With r2SCAN shifted to the HSE06 gap, we obtain for Ag2HgSiS4 (space group Pmn21) a n(0) of 2.50, an ε_inf of 6.24, a refractive index at a wavelength of 589 nm of 2.78, a static electronic birefringence of 0.074, a Δn(589 nm) of 0.204 and a lowest photon energy with direct absorption coefficient α_dir ≥ 1 μm⁻¹ of 2.04 eV. Calculations on Rb2CeErSe4 (space group P2/m, No. 10) with r2SCAN+rVV10 shifted to the HSE06 gap yield a n(0) of 2.09, an ε_inf of 4.36, a refractive index at a wavelength of 589 nm of 2.16, a static electronic birefringence of 0.092, a Δn(589 nm) of 0.110 and a V-number of 21. Calculations on Rb2CuCl3F (space group Amm2) with r2SCAN+rVV10 shifted to the HSE06 gap yield a n(0) of 1.61, an ε_inf of 2.59, a refractive index at a wavelength of 589 nm of 1.64, a static electronic birefringence of 0.141, a Δn(589 nm) of 0.173 and a V-number of 22. Calculations on InGaS3 (space group C2/m) with r2SCAN+rVV10 shifted to the HSE06 gap yield a n(0) of 2.49, an ε_inf of 6.20, a refractive index at a wavelength of 589 nm of 2.69, a static electronic birefringence of 0.199, a Δn(589 nm) of 0.241 and a lowest photon energy with direct absorption coefficient α_dir ≥ 1 μm⁻¹ of 2.46 eV.